First-principles data

We ran HSE06 hybrid DFT on orthorhombic BaPb4Te4S (Immm, No. 71) and found that its mixing energy relative to BaPb4Te5 and BaPb4S5 in the Immm structure is 12.76 meV per atom.

When rhombohedral Sc4InAl3N8 (R3m, No. 160) is calculated with MACE-MPA-0 (machine-learned potential), the G_VRH is 139.0 GPa, the Hill-averaged Young's modulus is 343.0 GPa, the c11 is 417.1 GPa, the c12 is 135.7 GPa, the c13 is 89.79 GPa and the c33 is 470.6 GPa.

When the (10-11) surface of Co3Cu2 (R-3m) (4.3 Å film) is calculated with r2SCAN+rVV10 (remark: doubtful: it includes the strain energy of another functional's geometry), the specific surface energy is 2.56 J/m^2.

When tetragonal Ni2CuAl3 (P4/mmm, No. 123) is calculated with r2SCAN meta-GGA, the lattice constant a is 2.890 Å, the c-axis lattice parameter is 8.690 Å, the density is 5.992 g/cm³, the average nearest-neighbor distance is 2.487 Å and the min. internuclear distance is 2.469 Å.

We ran GGA-PBEsol on monoclinic Na2ThAg2Se4 (C2/m, No. 12) and found that its hole conductivity effective mass (directional harmonic mean) is 0.452 m_e, its G_VRH is 13.28 GPa, its Hill-averaged Young's modulus is 35.25 GPa, its Poisson's ratio (Voigt–Reuss–Hill average) is 0.327 and its longitudinal wave speed c_L in a polycrystal is 2.897 km/s.

We ran MACE-MPA-0 (machine-learned potential) on monoclinic La2Pd4Pt2Ga (C2/m, No. 12) and found that its bulk elastic modulus is 110 GPa.

When Ca2AuO2Br (R-3m) is calculated with r2SCAN+D4, the effective mass of electrons is 0.56 m_e.

We ran HSE06 hybrid DFT on a (0001)-oriented trigonal Cs2ThI6 surface (P-3m1, No. 164) (13.7 Å film) and found that its IP is 6.55 eV.